First-principles data

1. a-InGaZnO4 cooled at a rate of 3 × 10¹² K/s, Zn atom (bonded to 4 O and 1 H; to 4 O without the defect; 1.94 Å from the defect) at an O vacancy holding one H (charge -1; as H on metal; the missing O was bonded to 1 In, 1 Ga and 2 Zn; nearest metals Zn at 1.6 Å, Zn at 1.9 Å, Ga at 2.2 Å, In at 2.6 Å and Ga at 3.0 Å): HSE06 on r2SCAN geometries (remark: such values missed their lab check; a learned potential made the glass; metals trap two of the electrons, and in HSE06 such forms are almost never as stable as charge +1) quadrupole coupling C_Q of ⁶⁷Zn 23.2 MHz